Computed values

## Ni5B3 in I4/mcm
DFT-r2SCAN results
formation enthalpy: -0.2 eV atom⁻¹

## CuTbGe in P63mc
DFT-r2SCAN results
cell volume per atom: 19 Å3/atom